Computed values

Formula	System	Theory	Remark	Result
clean Rh(111)	reaction Ru(EtCp)2 → Ru(EtCp)* + EtCp* (Ru(EtCp)2 = bis(ethylcyclopentadienyl)ruthenium) at a full inhibitor layer of butanethiol (bound by BuSH → C4H9S* + ½ H2; 7.0 per nm²), supercell area of 0.99 nm²	optB88-vdW//r2SCAN+rVV10	not checked against measurements; a surface atom is drawn up, over an unknown barrier; its electronic state is in doubt; r2SCAN+rVV10's magnetism here may be an artefact; the top may be a constrained point on the way into the layer	transition-state energy referenced to the reactants at infinite separation 4.10 eV; shift of the transition-state energy by the inhibitor, inhibited less uninhibited surface, each at its best site 6.24 eV
clean Ru(0001)	reaction HfCp2Me2 → C12H15Hf* + H* (by C-H scission; HfCp2Me2 = bis(cyclopentadienyl)dimethylhafnium) at a full inhibitor layer of bis(dimethylamino)dimethylsilane (bound by SiMe2(NMe2)2 → SiC6H17N2* + ½ H2; 1.9 per nm²), supercell area of 1.57 nm²	r2SCAN+rVV10	not checked against measurements; an unconfirmed saddle; the inhibitors move aside, over an unknown barrier	transition-state energy referenced to the reactants at infinite separation 0.68 eV; reaction barrier from the adsorbed state 1.36 eV; shift of the transition-state energy by the inhibitor, inhibited less uninhibited surface, each at its best site 2.06 eV
a-Al2O3 (F coverage: 7.2 nm⁻²)	reaction F* + HfCl4 → Cl* + HfFCl3 at a full inhibitor layer of (dimethylamino)trimethylsilane (bound by SiMe3(NMe2) → SiMe3(NMe2)*; 0.9 per nm²), supercell area of 1.11 nm²	rev-vdW-DF2//r2SCAN+rVV10	not checked against measurements; from a constrained structure, not a true saddle; one patch of a glass that a learned potential made; the slab has a lower form	transition-state energy referenced to the reactants at infinite separation -0.50 eV; reaction barrier from the adsorbed state 0.65 eV; shift of the transition-state energy by the inhibitor, inhibited less uninhibited surface, each at its best site 0.02 eV
bare (100) face of TiN	reaction [C4H10N]* + Mo(CO)6 → [C4H10N]Mo(CO)5* + CO at a full inhibitor layer of butylamine (bound by BuNH2 → C4H10N* + ½ H2; 5.6 per nm²), supercell area of 1.78 nm²	rev-vdW-DF2//r2SCAN+rVV10	not checked against measurements; from a constrained structure, not a true saddle	transition-state energy referenced to the reactants at infinite separation 3.87 eV
a-WO3 surface (4.1 OH nm⁻²) representing the native oxide of tungsten	reaction Ru(tmm)(CO)3 → Ru(tmm)(CO)2* + CO (Ru(tmm)(CO)3 = tricarbonyl(trimethylenemethane)ruthenium) at a full inhibitor layer of 3-hexyne (bound by hexyne + H* → C6H11*; 2.7 per nm²), supercell area of 1.46 nm²	optB88-vdW//r2SCAN+rVV10	not checked against measurements; from a constrained structure, not a true saddle; one patch of a glass that a learned potential made	transition-state energy referenced to the reactants at infinite separation 1.35 eV; reaction barrier from the adsorbed state 2.24 eV; shift of the transition-state energy by the inhibitor, inhibited less uninhibited surface, each at its best site 0.61 eV
clean W(110)	reaction [C8H17O3P]H* + HfCl4 → [C8H17O3P]HfCl3* + HCl at a full inhibitor layer of octylphosphonic acid (bound by OctPO3H2 → PC8H18O3* + ½ H2; 5.4 per nm²), less one molecule per cell,, supercell area of 1.48 nm²	optB88-vdW//r2SCAN+rVV10	not checked against measurements; the reference layer relaxed to a lower form; the top may be a constrained point on the way into the layer	transition-state energy referenced to the reactants at infinite separation 2.77 eV
amorphous HfO2 surface with an OH density of 6.7 nm⁻²	reaction O-[C3H9Si]* + HfCpCl3 → O-Hf(C5H5)Cl2* + [C3H9Si]Cl (HfCpCl3 = trichloro(cyclopentadienyl)hafnium) at a full inhibitor layer of (dimethylamino)trimethylsilane (bound by SiMe3(NMe2) + H* → SiC3H9* + C2H7N; 2.5 per nm²), supercell area of 1.19 nm²	ωB97M-V//r2SCAN+rVV10	not checked against measurements; one patch of a glass that a learned potential made	transition-state energy referenced to the reactants at infinite separation 1.38 eV; reaction barrier from the adsorbed state 2.26 eV; ΔE_rxn (separated reactants → adsorbed products) -0.63 eV; overall reaction energy, separated reactants to separated products 0.01 eV
amorphous SiO2 surface with an OH density of 4.1 nm⁻²	reaction O-H* + RuCpEt(CO)2 → O-Ru(C5H5)(CO)2* + C2H6 (RuCpEt(CO)2 = dicarbonyl(cyclopentadienyl)(ethyl)ruthenium) at a full inhibitor layer of bis(dimethylamino)dimethylsilane (bound by SiMe2(NMe2)2 + H* → SiC4H12N* + C2H7N; 2.1 per nm²), supercell area of 1.45 nm²	r2SCAN+rVV10	not checked against measurements; a structure isn't fully relaxed; from a constrained structure, not a true saddle; one patch of a glass that a learned potential made; the slab has a lower form	transition-state energy referenced to the reactants at infinite separation 2.79 eV; reaction barrier from the adsorbed state 3.57 eV; shift of the transition-state energy by the inhibitor, inhibited less uninhibited surface, each at its best site 2.67 eV
wz-CoO(0001) with 5.7 bridging OH nm⁻², as a model of the native oxide on cobalt	reaction O-[C6H11]* + MoCl5 → O-MoCl4* + [C6H11]Cl* at a full inhibitor layer of 3-hexyne (bound by hexyne + H* → C6H11*; 2.8 per nm²), supercell area of 1.40 nm²	rev-vdW-DF2//r2SCAN+rVV10	not checked against measurements; a higher saddle may lie on the way; an unconfirmed saddle; other bonds change too; this method nearly closes the oxide's gap	transition-state energy referenced to the reactants at infinite separation 1.61 eV
amorphous Ta2O5 surface with an OH density of 4.7 nm⁻²	reaction O-H* + MoCl5 → O-MoCl4* + HCl at a full inhibitor layer of trimethoxy(propyl)silane (bound by Si(nPr)(OMe)3 + H* → SiC5H13O2* + CH4O; 1.6 per nm²), less one molecule per cell,, supercell area of 1.27 nm²	optB88-vdW//r2SCAN+rVV10	not checked against measurements; one patch of a glass that a learned potential made; the slab has a lower form	transition-state energy referenced to the reactants at infinite separation -0.94 eV; reaction barrier from the adsorbed state 0.48 eV; shift of the transition-state energy by the inhibitor, inhibited less uninhibited surface, each at its best site 1.17 eV; ΔE_rxn (separated reactants → adsorbed products) -1.54 eV; overall reaction energy, separated reactants to separated products -1.23 eV
hydroxylated ZrO2(-111) in the monoclinic phase, with 4.5 bridging OH/nm²	reaction MoCl5 → MoCl4* + Cl* at a full inhibitor layer of butanal (bound by butanal + H* → C4H9O*; 3.0 per nm²), less one molecule per cell,, supercell area of 1.33 nm²	r2SCAN+rVV10	not checked against measurements; an unconfirmed saddle; the true top may be higher	transition-state energy referenced to the reactants at infinite separation -2.64 eV; shift of the transition-state energy by the inhibitor, inhibited less uninhibited surface, each at its best site 0.29 eV
hydroxylated hexagonal La2O3(0001), with 10.0 OH per nm²	reaction O-H* + Hf(NMe2)4 → O-Hf(NMe2)3* + HNMe2 (Hf(NMe2)4 = tetrakis(dimethylamido)hafnium), 1.20 nm² cell	optB88-vdW//r2SCAN+rVV10	r2SCAN+rVV10 missed its lab check on barriers; a lower path may exist; other bonds change too; the slab has a lower form; the surface has many forms, and lower ones may exist	transition-state energy referenced to the reactants at infinite separation -1.60 eV
Si(110), with one H on each top Si atom	reaction Si-H* + MoOCl4 → Si-(MoOCl4·H)*, 1.25 nm² cell	optB88-vdW//r2SCAN+rVV10	r2SCAN+rVV10 missed its lab check on barriers; the path was followed in a higher electronic state	transition-state energy referenced to the reactants at infinite separation 0.39 eV
amorphous Si3N4 with 4.3 NH2 and 4.3 NH per nm²	reaction N-H* + MoCl5 → N-MoCl4* + HCl at a full inhibitor layer of butyltrihydroxysilane (bound by Si(nBu)(OH)3 + NH2* → SiC4H11O3* + NH3; 3.4 per nm²), 1.16 nm² cell	r2SCAN+rVV10	not checked against measurements; a higher saddle may lie on the way; from a constrained structure, not a true saddle; its edge-sharing tetrahedra may be unusually reactive; one patch of a glass that a learned potential made; the slab has a lower form	transition-state energy referenced to the reactants at infinite separation 2.16 eV; shift of the transition-state energy by the inhibitor, inhibited less uninhibited surface, each at its best site 3.15 eV
clean Cu(100)	reaction [C4H9S]* + Hf(NMe2)4 → NMe2* + [C4H9S]Hf(NMe2)3* (Hf(NMe2)4 = tetrakis(dimethylamido)hafnium) at a full inhibitor layer of butanethiol (bound by BuSH → C4H9S* + ½ H2; 5.9 per nm²), supercell area of 1.01 nm²	r2SCAN+rVV10	not checked against measurements; a higher saddle may lie on the way; a surface atom is drawn up, over an unknown barrier; an inhibitor lifts off the surface, over an unknown barrier; from a constrained structure, not a true saddle; includes a rearrangement of the surface; the top may be a constrained point on the way into the layer	transition-state energy referenced to the reactants at infinite separation 2.21 eV
bare Mo(110)	reaction Mo(MeCp)(CO)2(NO) → O* + C8H7MoNO2* (Mo(MeCp)(CO)2(NO) = dicarbonyl(methylcyclopentadienyl)(nitrosyl)molybdenum) at a full inhibitor layer of aniline (bound by aniline → C6H6N* + ½ H2; 2.6 per nm²), less one molecule per cell,, 1.54 nm² cell	r2SCAN+rVV10	not checked against measurements	transition-state energy referenced to the reactants at infinite separation -6.26 eV; reaction barrier from the adsorbed state 0.08 eV; shift of the transition-state energy by the inhibitor, inhibited less uninhibited surface, each at its best site 0.52 eV; ΔE_rxn (separated reactants → adsorbed products) -9.93 eV